Calculated properties

With transition-state theory on rev-vdW-DF2//r²SCAN+rVV10 (no better than guessing on published processes), we obtain for the initial uptake of MoO2Cl2 with no inhibitor on pair of bare Co(0001) and, as its reference, amorphous HfO<sub>2</sub> with 6.7 OH/nm² (precursor at 10 Pa) (remark: this method missed its lab check on sticking probabilities; first steps on ideal surfaces, not a film's selectivity; one patch of a glass that a learned potential made; this approach missed its lab check on selectivity; uptake on Co(0001) may be too high) an orders of magnitude by which uptake on Co(0001) is faster than on HfO<sub>2</sub> at 250 °C of 0.0 and an orders of magnitude by which uptake on Co(0001) is faster than on HfO<sub>2</sub> at 400 °C of 0.1.